DFT results

The (110) surface of CaScHf2N4 (Imma) (6.9 Å film) was studied in HSE06, where its density of states N(E) averaged over approximately EF ± 0.2 eV equals 0.191 states/eV per atom.
The (0001) surface of Bi3Se3O (P63/m) (15.1 Å film) was studied in PBEsol, where its density of states N(E) averaged over approximately EF ± 0.2 eV equals 0.453 states/eV per atom.
Within r2SCAN+rVV10+SOC, a (100)-oriented Al₂ZnAu₂ surface (Pmmn) (10.7 Å film) is found to have a density of states N(E) averaged over approximately EF ± 0.2 eV of 0.292 states/eV per atom.
Within HSE06, a (10-10)-oriented TaCaN₂ surface (R-3m) (9.1 Å film) is found to have a density of states N(E) averaged over approximately EF ± 0.2 eV of 0.294 states/eV per atom.
Within LDA, Sn₂SrGe₂ (P-3m1) is found to have a density of states N(E) averaged over approximately EF ± 0.2 eV of 0.273 states/eV per atom.
Within PBEsol, a (101)-oriented PdNb₂Si₂ surface (P4/mbm) (12.7 Å film) is found to have a density of states N(E) averaged over approximately EF ± 0.2 eV of 0.620 states/eV per atom.
a (101)-oriented Ag₂PdSc₃ surface (P4/mmm) (9.5 Å film) was studied in HSE06, where its density of states N(E) averaged over approximately EF ± 0.2 eV equals 0.605 states/eV per atom.
AlAgYCa (F-43m) was studied in PBEsol, where its density of states N(E) averaged over approximately EF ± 0.2 eV equals 0.580 states/eV per atom, its mean magnitude of the group velocity on the Fermi surface equals 5.040 10⁵ m/s, its Hill-averaged shear modulus GH equals 25.88 GPa, its Young's modulus (Voigt–Reuss–Hill average) equals 67.42 GPa, its elastic stiffness c11 equals 72.03 GPa and its elastic stiffness c12 equals 49.41 GPa.
Within r²SCAN, the (10-10) surface of Zr3MnAl3Si2 (P-62m) (17.0 Å film) is found to have a density of states N(E) averaged over approximately EF ± 0.2 eV of 0.421 states/eV per atom.
A film with its surfaces parallel to the (001) planes of PtCo₂ (about 11 Å thick, with Rh for the outermost Co) was studied in HISS (remark: doubtful: the cells may be in different spin or electronic states, so their differences needn't come from the stated change), where its density of states N(E) averaged over approximately EF ± 0.2 eV equals 0.274 states/eV per atom, its spin polarisation of the electronic states near the Fermi level equals -31.02 % and its highest spin moment of any atom equals 2.315 μ_B.
Within HSE06, a film with its surfaces parallel to the (10-10) planes of ZnAgHf (about 13 Å thick (on the ordered crystal's own axes)) is found to have a density of states N(E) averaged over approximately EF ± 0.2 eV of 0.626 states/eV per atom.
Within rev-vdW-DF2, a (100)-oriented Al₂Pt₂Ba surface (P4/nmm) (6.6 Å film) (remark: doubtful) is found to have a density of states N(E) averaged over approximately EF ± 0.2 eV of 0.395 states/eV per atom.
Within HSE06, a (110) film of HfAuCuIn (about 9 Å thick) is found to have a density of states N(E) averaged over approximately EF ± 0.2 eV of 0.334 states/eV per atom.
Al₅Co₂Ta (I4/mmm) was studied in HSE03, where its density of states N(E) averaged over approximately EF ± 0.2 eV equals 0.114 states/eV per atom.
Within r2SCAN+SOC, a (100)-oriented Cu₅Au surface (Cmmm) (5.5 Å film) is found to have a density of states N(E) averaged over approximately EF ± 0.2 eV of 0.384 states/eV per atom.
Within N12, AgAu₂Nb (R3m) is found to have a density of states N(E) averaged over approximately EF ± 0.2 eV of 0.639 states/eV per atom and a mean magnitude of the group velocity on the Fermi surface of 5.076 10⁵ m/s.
a (001)-oriented Cu₄CaP₂ surface (P4₂/mnm) (9.4 Å film) was studied in BLYP, where its density of states N(E) averaged over approximately EF ± 0.2 eV equals 0.174 states/eV per atom.
Within r²SCAN, a (010)-oriented Zr₆C₅O surface (C2/m) (14.8 Å film) is found to have a density of states N(E) averaged over approximately EF ± 0.2 eV of 0.341 states/eV per atom.
Within HSE12, a (110)-oriented C54 titanium digermanide surface (8.6 Å film) is found to have a density of states N(E) averaged over approximately EF ± 0.2 eV of 0.306 states/eV per atom.
Within HSE06, a film with its surfaces parallel to the (110) planes of InCuAuY (about 10 Å thick, with Cd for the outermost Au) is found to have a density of states N(E) averaged over approximately EF ± 0.2 eV of 0.444 states/eV per atom.
Within HSE06, a (311)-oriented Cu3Au-type Ir₃V surface (6.9 Å film) is found to have a density of states N(E) averaged over approximately EF ± 0.2 eV of 0.662 states/eV per atom.
Within HSEsol, a film with its surfaces parallel to the (100) planes of In₂AgAu₆ (about 9 Å thick, with Cu for the outermost In) is found to have a density of states N(E) averaged over approximately EF ± 0.2 eV of 0.243 states/eV per atom.
Within PBEsol, a (100)-oriented ZnCuMg₄ surface (I422) (9.8 Å film) (remark: doubtful) is found to have a density of states N(E) averaged over approximately EF ± 0.2 eV of 0.500 states/eV per atom.
CoNi2Si6 (C2/m) was studied in r2SCAN+rVV10, where its density of states N(E) averaged over approximately EF ± 0.2 eV equals 0.140 states/eV per atom.